Computed values

formula & symmetry & case & theory & mean nearest-neighbour (NN) spacing [Å] & film thickness t from the outermost nuclear positions [Å] & minimum atomic pair distance r$_{min}$ [Å] \\
\hline
Ag$_2$Ca$_4$Sr(1 0 0) surface & P2$_1$/m, No. 11 & 7.7 Å thick & r2SCAN meta-GGA & 3.125 & 5.909 & 3.085 \\
La4Ag3Cu & P4/mmm & (110) surface, 7.8 Å film & r2SCAN meta-GGA & 3.137 & 5.453 & 2.924 \\